First-principles data

r2SCAN+D4 gives a neutral sulfur vacancy defect (Vac_S) (next to 1 Cd, 1 Mg and 2 Zn) in Mg2CdZn3S6 in Cm (48-atom cell, from the pure elements) (remark: doubtful: it includes the strain energy of another functional's geometry) an E_f of 3.82 eV.